Simulation summary

MgCu2-type ScAl2 by r2SCAN → Bader volume averaged over Sc sites 12.9 Å³, Bader volume averaged over Al sites 20.5 Å³
PbInIO6 in P312 by r2SCAN → absolute value of the nuclear quadrupole coupling constant of oxygen 8.74 MHz, highest nuclear quadrupole resonance frequency of oxygen 2.51 MHz